DFT results

crystal & system & method & remark & charge state stable throughout the band gap of Al$_{0.25}$Ga$_{0.75}$N [e] \\
\hline
oxygen-vacancy–chlorine complex near the interface of Al$_{2}$O$_{3}$-capped Al$_{0.25}$Ga$_{0.75}$N(0001) & amorphous Al$_{2}$O$_{3}$ on Al$_{0.25}$Ga$_{0.75}$N(0001) (Ga face), interface no. 1, 0.8 Å from the interface into the Al$_{2}$O$_{3}$ & HISS & one site in one model; shallow levels aren't counted & 1 \\